r²SCAN, static, by perturbation theory run on Si2O(BO3)2 [C2] finished: maximum static SHG coefficient for parallel polarizations = 0.96 pm/V, static powder d_eff = 0.66 pm/V
r²SCAN, static, by perturbation theory run on Cs₂AlTi₂BO₈ [I4̄2d] finished: maximum static SHG coefficient for parallel polarizations = 4.95 pm/V, static powder d_eff = 3.62 pm/V
the static χ⁽²⁾, static, by perturbation theory run on C4H11NBr2 [Pnma] finished: maximum static SHG coefficient for parallel polarizations = 0.00 pm/V, static powder d_eff = 0.00 pm/V
r²SCAN, static, by perturbation theory run on delta-GaSe [P63mc] finished: maximum static SHG coefficient for parallel polarizations = 0.98 pm/V, static powder d_eff = 0.81 pm/V